First-principles data

Q: What does RPBE + dilute-defect thermodynamics with r²SCAN vibrations give for antisite silicon on the molybdenum sublattice (SiMo) in MoSi$_{2}$ (I4/mmm) (remark: not checked against measurements; may not be converged with the cell's size)?
A: The log₁₀ of the thermal-equilibrium defect concentration per lattice site at 400 °C at exact stoichiometry is -24.4, the log10 of the equilibrium defect site fraction (per lattice site) at 400 °C, 0.2 at.% Mo excess is -53.6 and the log10 of the equilibrium defect site fraction (per lattice site) at 400 °C, 0.2 at.% Si excess is -5.5.

Q: What does r²SCAN + dilute-defect thermodynamics with r²SCAN vibrations give for a tungsten interstitial (W$_{\mathrm{i}}$) in W$_{5}$Si$_{3}$ (I4/mcm) (in an open site, not as a dumbbell, lowest such form found) (remark: not checked against measurements)?
A: The log₁₀ of the thermal-equilibrium defect concentration per lattice site at 400 °C at exact stoichiometry is -41.9, the log10 of the equilibrium defect site fraction (per lattice site) at 400 °C, 0.2 at.% Si excess is -44.2 and the log10 of the equilibrium defect site fraction (per lattice site) at 400 °C, 0.2 at.% W excess is -41.0.